First-principles data

Compound	Symmetry	System	Functional	Remark	Defect formation energy [eV]
W3Ta13	Amm2	point defect O_{i} (q = 0), tantalum-rich, 32 atoms/cell	N12	doubtful: it includes the strain energy of another functional's geometry	-3.4
anatase TiO2	I41/amd	neutral Ti vacancy, 30-atom cell, O-rich	WC	doubtful: it includes the strain energy of another functional's geometry	5.6
LaYO3 (lanthanum yttrium oxide)	P3m1	point defect V_{O} (q = 0) (3-fold site), 30-atom cell, μi = μi(pure element)	r²SCAN	-	6.8
Pt2Co5Rh	I4/mmm	point defect V_{Co} (q = 0) (next to 6 Co, 4 Pt and 2 Rh), 32-atom cell, μi = μi(pure element)	MACE-MPA-0 (machine-learned potential)	-	1.4
Pu4SeS3	Pm-3m	point defect V_{Pu} (q = 0) (next to 6 S), 32-atom cell, μi = μi(pure element)	MACE-MPA-0 (machine-learned potential)	-	2.3
In3AuCa3Ge2	P31m	point defect V_{Ge} (q = 0), 27-atom cell, μi = μi(pure element)	SevenNet-l3i5 (machine-learned potential)	-	0.7
H3SBr	R3m	point defect V_{S} (q = 0), 35-atom cell, μi = μi(pure element)	r2SCAN+D3(BJ)	-	1.3
Zr4C2NO	R-3m	point defect V_{O} (q = 0), 32-atom cell, μi = μi(pure element)	r²SCAN	-	5.1
InZr4Te8	R-3m	point defect V_{Zr} (q = 0) (site 1 of 2), 26-atom cell, μi = μi(pure element)	PET-OMAD-S (machine-learned potential)	-	3.0
LaTa2Ru3	P4/mmm	neutral Ru interstitial, 24-atom cell, from the pure elements	HSE	doubtful: it includes the strain energy of another functional's geometry	3.8
Zn5Ir6Ge	Cmmm	point defect V_{Zn} (q = 0) (site 3 of 3), 36-atom cell, μi = μi(pure element)	MACE-MPA-0 (machine-learned potential)	-	2.1
PtNbHfS6	P3m1	point defect Pt_{i} (q = 0), 36-atom cell, μi = μi(pure element)	SevenNet-0 (machine-learned potential)	doubtful: it includes the strain energy of another functional's geometry	0.4
Ag4Sr2SbAs3	P-4m2	point defect V_{Sr} (q = 0), 30-atom cell, μi = μi(pure element)	WC	doubtful: it includes the strain energy of another functional's geometry	4.3
Ta2CuAl5	P4/mmm	neutral Cu-on-Ta antisite (next to 8 Al and 4 Cu), 32-atom cell, from the pure elements	PET-MAD-S 1.6 (machine-learned potential)	-	1.2
In5N2P2Sb	I-4m2	point defect V_{In} (q = 0) (next to 4 P), 30-atom cell, μi = μi(pure element)	MACE-MPA-0 (machine-learned potential)	-	2.5
SnNiMg14	Amm2	point defect V_{Mg} (q = 0) (site 4 of 7), 32-atom cell, μi = μi(pure element)	SCAN+rVV10	doubtful: it includes the strain energy of another functional's geometry	0.9
NiCrBaAs2	I-4m2	point defect V_{Ba} (q = 0), 25-atom cell, μi = μi(pure element)	WC	doubtful: it includes the strain energy of another functional's geometry	2.9
Rh2Sr2GeSi	P4mm	point defect V_{Sr} (q = 0) (next to 4 Rh and 4 Si), 24-atom cell, μi = μi(pure element)	optB88-vdW	doubtful: it includes the strain energy of another functional's geometry	2.6
Al4Ni2MoNb	P-4m2	point defect Ni_{Al} (q = 0) (next to 4 Al, 4 Nb and 4 Ni), 32-atom cell, μi = μi(pure element)	MACE-MPA-0 (machine-learned potential)	-	0.4
SnPd2Te3Se3	Cm	point defect H_{i} (q = 0), 27-atom cell, μi = μi(pure element)	PET-OMAD-S (machine-learned potential)	-	0.3
Y2MgS4	Cmc21	point defect V_{Y} (q = 0) (6-fold site), 28-atom cell, μi = μi(pure element)	LDA	doubtful: it includes the strain energy of another functional's geometry	9.2
CaLiCl3	R3c	point defect V_{Ca} (q = 0), 40-atom cell, μi = μi(pure element)	r2SCAN+rVV10	-	10.8
SnPd4BaP2	P4/mmm	point defect P_{Sn} (q = 0), 32-atom cell, μi = μi(pure element)	HSE	doubtful: it includes the strain energy of another functional's geometry	0.7
TiCuAl	I4mm	neutral Cu vacancy, 27-atom cell, from the pure elements	HSE	doubtful: it includes the strain energy of another functional's geometry	1.2